Computed values

m-HfO2, Cu–Sn complex (Cu_i–Sn_Hf), charge +2, spin 1/2, about C1 symmetry, nucleus: Hf with 7 O at 2.04 to 2.23 Å and 1 Cu at 2.56 Å, 2.56 Å from the atom with the most spin
functional: PBEsol on HSE06 geometries
net spin on the atom (in its Voronoi cell): -0.005 electrons